At the CCSD(T)//ωB97X-D3(BJ) level, dissociative electron attachment to gas-phase SiHF yielding SiF⁻ + H (remark: not checked against measurements) shows a 0 K thermochemical threshold energy of 2.33 eV.